Calculated properties

| compound | symmetry | functional | volume per atom [A^3/atom] |
|---|---|---|---|
| NaCoH4 | No. 63 | r2SCAN | 8 |